Simulation summary

crystal  space group  theory  wavenumber of the lowest-lying optical phonon at the Brillouin zone centre (negative if imaginary) [cm^-1]
ordered Cd0.5Zn0.5S  P-4m2  PW91  69.73
ordered Ge0.125Sn0.875  P-43m  PBE  39.39
Cd2STe  R3m  Stillinger-Weber (force field)  72.11
Ag1 F2 H1  R-3m  PBEsol+D3(BJ)  112.8